| Crystal | System | Functional | Remark | net growth per cycle (GPC) of Pt at 200 °C [atoms/nm²] | net growth per cycle (GPC) of Si at 200 °C [atoms/nm²] | net growth per cycle (GPC) of Pt at 300 °C [atoms/nm²] | net growth per cycle (GPC) of Si at 300 °C [atoms/nm²] | net growth per cycle (GPC) of Pt at 400 °C [atoms/nm²] | net growth per cycle (GPC) of Si at 400 °C [atoms/nm²] |
|---|---|---|---|---|---|---|---|---|---|
| two-step thermal ALD of PtSi on the Si termination of PtSi(011) (axis convention b < a < c) with the Pt(CH2CHCH2)2 half-cycle followed by the SiH2Cl2 half-cycle | doses: 10 Pa for 2 s then 100 Pa for 10 s, with 5 s purges | a mean-field microkinetic model on optB88-vdW//rev-vdW-DF2 (worse than guessing on published processes) | this model missed its lab check; growth from the precursor alone may be false; the model has no sink for the precursor's carbon, so any that stays limits growth; saturation is unsure, as dense layers rebuild the surface; no growth of PtSi, with solid C favoured; that may be false, as this functional puts deposition too far uphill; not yet steady | 0.00 | 0.00 | 0.011 | 0.00 | 0.059 | 0.019 |